Calculated properties

Task: estimate the MACE-MPA-0 (machine-learned potential) result for MgSiO3 [R3c].
Answer: G_H 133.8 GPa, polycrystalline Young's modulus (Hill) 332.7 GPa, elastic constant C11 447.0 GPa, elastic constant C12 151.6 GPa, elastic constant C13 99.77 GPa and elastic constant C33 367.5 GPa
When MgSiO3 (perovskite, Pnma) is measured, the shear modulus is 175 GPa (298 K). When MgSiO3 (phase not stated) is measured, the Young's modulus is 90 GPa (ceramic).